Computed values

Compound	Case	Functional	Remark	Energy relative to the adsorbed state N* [eV]
subsurface interstitial N under the Si-terminated tetragonal WSi2(112) surface	the most weakly bound atom of an adsorbed layer of 4.8 N atoms/nm² (4 per cell), with the others left on the surface, most stable site up to 2.15 Å deep	r2SCAN+rVV10 on rescaled rev-vdW-DF2 geometries	the same calculation in rev-vdW-DF2 missed its lab check on pure metals	1.79
subsurface interstitial N under the Rh(100) surface	the most weakly bound atom of an adsorbed layer of 10.4 N atoms/nm² (6 per cell), with the others left on the surface, most stable site up to 2.15 Å deep	rev-vdW-DF2	this method missed its lab check on pure metals; a whole plane shifted sideways, so it may depend on the slab's size; metastable, as a structure with one of the layer's atoms under the surface lies lower; reference state: metastable, as a structure with two adatoms bonded lies lower	0.25
subsurface interstitial N under the Al-terminated Al3Ti(110) surface	the most weakly bound atom of an adsorbed layer of 5.7 N atoms/nm² (4 per cell), with the others left on the surface, most stable site up to 2.15 Å deep	r2SCAN+rVV10 on rescaled rev-vdW-DF2 geometries	the same calculation in rev-vdW-DF2 missed its lab check on pure metals	0.13
interstitial N in the subsurface of Si/Ti-terminated TiSi(210)	axes b < c < a, the most weakly bound atom of an adsorbed layer of 5.1 N atoms/nm² (5 per cell), with the others left on the surface, most stable site up to 2.15 Å deep	rev-vdW-DF2	this method missed its lab check on pure metals	0.29